DFT results

1. Sc2Hf3ZrC3N3 (space group Pmma): DFT (r2SCAN) net spin moment 0.00 Bohr magnetons per atom
2. Ti5N4 (space group I4/m): DFT (r2SCAN) (remark: the magnetic order is undecided) net spin moment 0.00 Bohr magnetons per atom
3. ZnIn2SnO6 (space group R3): DFT (r2SCAN) net spin moment 0.00 Bohr magnetons per atom
4. ScNb2O6 (space group P2_1/c): DFT (r2SCAN) (remark: the magnetic order is undecided) net spin moment 0.10 Bohr magnetons per atom
5. Ni10CuZn7TlTe2 (space group I4mm): DFT (r2SCAN) (remark: the magnetic order is undecided) net spin moment 0.00 Bohr magnetons per atom
6. Si(CN2)2 (space group Pn-3m): hybrid DFT (HSE06) net spin moment 0.00 Bohr magnetons per atom
7. K2Na13 (space group P4_2/mnm): DFT (r2SCAN) net spin moment 0.00 Bohr magnetons per atom
8. MoTe5O18 (space group P2_1): r2SCAN+rVV10 net spin moment 0.00 Bohr magnetons per atom
9. LaLu2O3N (space group Pnma): DFT (r2SCAN) net spin moment 0.00 Bohr magnetons per atom
10. NaAgMoO4 (space group Imma): DFT (r2SCAN) net spin moment 0.00 Bohr magnetons per atom
11. Cu3SbSe3 (space group Pnma): HSE06+D3 net spin moment 0.00 Bohr magnetons per atom
12. Cs6Sb2Se7 (space group P2_1): HSE06+D3 net spin moment 0.00 Bohr magnetons per atom
13. Mn6In2C3 (space group P4_2/m): DFT (r2SCAN) net spin moment 1.43 Bohr magnetons per atom
14. half-Heusler HfPtGe (space group F-43m): r2SCANh net spin moment 0.00 Bohr magnetons per atom
15. LaAg7Al5 (space group Imm2): DFT (r2SCAN) net spin moment 0.00 Bohr magnetons per atom
16. ScMgAu2 (space group Fm-3m): DFT (r2SCAN) net spin moment 0.00 Bohr magnetons per atom